Calculated properties

With v2-sregTM, we obtain for hexagonal ordered TiSe1.5Te0.5 (P-6m2, No. 187) (+2.4% uniaxial strain along [0001]) an electronic density of states near the Fermi level (within about 0.4 eV) of 0.597 states/eV per atom.

With r2SCAN+D3(BJ)-ATM, we obtain for monoclinic C16H8Br8GaS4Se8 (C2/c, No. 15) (-1% uniaxial strain along [001]) an electronic density of states near the Fermi level (within about 0.4 eV) of 0.070 states/eV per atom.

Calculations on trigonal Zr4S2Se5Te (P3m1, No. 156) (-1% biaxial strain in the (0001) plane) with rev-vdW-DF2 yield an electronic density of states near the Fermi level (within about 0.4 eV) of 0.217 states/eV per atom, an energy relative to the unstrained structure of 2.103 meV/atom and a ⟨σ∥⟩ (tension positive) of -1.335 GPa.

With r2SCAN+rVV10, we obtain for Co3AgPt2Sb6 (R-3) an electronic density of states near the Fermi level (within about 0.4 eV) of 0.539 states/eV per atom.

With r2SCAN+D3(BJ), we obtain for triclinic C3H6N10Te3 (P1, No. 1) (at 2 GPa) an electronic density of states near the Fermi level (within about 0.4 eV) of 0.131 states/eV per atom.

Calculations on rhombohedral ordered Sn0.125Si0.875 (R-3m, No. 166) (on the lattice of GeSi7) with r2SCAN yield an electronic density of states near the Fermi level (within about 0.4 eV) of 0.141 states/eV per atom.

Calculations on trigonal TiW3S7Se (P3m1, No. 156) with LDA yield an electronic density of states near the Fermi level (within about 0.4 eV) of 0.149 states/eV per atom.

Calculations on tetragonal Ni9AlSn2 (P4/mmm, No. 123) (on the lattice of Pt9AlSn2) with r2SCAN yield an electronic density of states near the Fermi level (within about 0.4 eV) of 0.858 states/eV per atom, a spin polarisation near the Fermi level of -40.89 % and a maximum site-projected spin moment of 0.686 μB.